First-principles data

- bare TiN(100), CF3C2H4SH adsorbed, 1.16 nm² cell, gas at 10 Pa: transition-state theory on r2SCAN+rVV10 (remark: not checked against measurements) log10 θ_eq of the intact molecule at 250 °C, neglecting reactions -4.9
- β-Si3N4(0001) with 6.0 OH and 6.0 NH per nm², carrying the product of O-H* + MoO2(acac)2 → O-MoO2(acac)* + Hacac, H2 adsorbed, 1.50 nm² supercell, gas pressure 10 Pa: transition-state theory on r2SCAN+rVV10 (remark: not checked against measurements; the slab has a lower form) log10 θ_eq of the intact molecule at 250 °C, neglecting reactions -7.4
- a-SiO2 slab with 4.1 surface OH per nm², (1,3-cyclohexadiene)(p-cymene)ruthenium adsorbed on a full inhibitor layer of bis(dimethylamino)dimethylsilane (bound by SiMe2(NMe2)2 + H* → SiC4H12N* + C2H7N; 2.1 per nm²), 1.45 nm² supercell, gas pressure 10 Pa: transition-state theory on HSE06-D3(BJ)//r2SCAN+rVV10 (remark: not checked against measurements; one patch of a glass that a learned potential made; the slab has a lower form; with estimated vibrations) log10 θ_eq of the intact molecule at 250 °C, neglecting reactions -7.7
- bare Cu(111), MoCl5 adsorbed, 0.88 nm² cell, gas at 10 Pa: transition-state theory on optB88-vdW//r2SCAN+rVV10 (remark: not checked against measurements) log10 θ_eq of the intact molecule at 250 °C, neglecting reactions 0.0
- Ru(0001) (clean surface), HfCl4 adsorbed on a full inhibitor layer of isopropanol (bound by iPrOH → C3H7O* + ½ H2; 3.8 per nm²), less one molecule per cell,, 1.57 nm² supercell, gas pressure 10 Pa: transition-state theory on rev-vdW-DF2//r2SCAN+rVV10 (remark: not checked against measurements; the inhibitors move aside, over an unknown barrier; with estimated vibrations) log10 θ_eq of the intact molecule at 250 °C, neglecting reactions 0.0
- clean (001) surface of C54-TiSi2, MoO2Cl2 adsorbed on a full inhibitor layer of acetic acid (bound by AcOH → C2H3O2* + H*; 3.2 per nm²), less one molecule per cell,, 1.57 nm² supercell, gas pressure 10 Pa: transition-state theory on optB88-vdW//r2SCAN+rVV10 (remark: not checked against measurements; its electronic state is in doubt; the slab has a lower form; with estimated vibrations) log10 θ_eq of the intact molecule at 400 °C, neglecting reactions 0.0
- a-TiO2 slab with 4.1 surface OH per nm², Mo(CO)6 adsorbed, 1.46 nm² supercell, gas pressure 10 Pa: transition-state theory on r2SCAN+rVV10 (remark: not checked against measurements; one patch of a glass that a learned potential made) log10 θ_eq of the intact molecule at 250 °C, neglecting reactions -6.9
- a-Al2O3 slab with 7.2 surface OH per nm², dicarbonyl(cyclopentadienyl)cobalt adsorbed, 1.11 nm² supercell, gas pressure 10 Pa: transition-state theory on HSE06-D3(BJ)//r2SCAN+rVV10 (remark: not checked against measurements; includes a surface proton's move; one patch of a glass that a learned potential made; the slab has a lower form) log10 θ_eq of the intact molecule at 250 °C, neglecting reactions -6.0
- amorphous MoO3 with 4.1 OH per nm² (a model of molybdenum's native oxide), tetrakis(dimethylamido)hafnium adsorbed on a full inhibitor layer of (dimethylamino)trimethylsilane (bound by SiMe3(NMe2) + H* → SiC3H9* + C2H7N; 2.7 per nm²), 1.46 nm² cell, gas at 10 Pa: transition-state theory on optB88-vdW//r2SCAN+rVV10 (remark: not checked against measurements; one patch of a glass that a learned potential made; with estimated vibrations) log10 θ_eq of the intact molecule at 250 °C, neglecting reactions -5.7
- bare W(110), HfCl4 adsorbed on a full inhibitor layer of butanoic acid (bound by nPrCOOH → C4H7O* + O* + ½ H2; 4.0 per nm²), 1.48 nm² cell, gas at 10 Pa: transition-state theory on r2SCAN+rVV10 (remark: not checked against measurements; with estimated vibrations) log10 θ_eq of the intact molecule at 250 °C, neglecting reactions -1.6
- a-HfO2 slab with 6.7 surface OH per nm², tetrakis(dimethylamido)hafnium adsorbed on a full inhibitor layer of butanethiol (bound by BuSH + OH* → C4H9S* + H2O; 3.3 per nm²), less one molecule per cell,, 1.19 nm² supercell, gas pressure 10 Pa: transition-state theory on rev-vdW-DF2//r2SCAN+rVV10 (remark: not checked against measurements; one patch of a glass that a learned potential made; with estimated vibrations) log10 θ_eq of the intact molecule at 250 °C, neglecting reactions -13.2
- Pt(111) (clean surface), tetrakis(dimethylamido)hafnium adsorbed on a full inhibitor layer of trimethoxy(propyl)silane (bound by Si(nPr)(OMe)3 → SiC6H15O3* + ½ H2; 1.8 per nm²), 1.67 nm² supercell, gas pressure 10 Pa: transition-state theory on rev-vdW-DF2//r2SCAN+rVV10 (remark: not checked against measurements; with estimated vibrations) log10 θ_eq of the intact molecule at 250 °C, neglecting reactions -12.5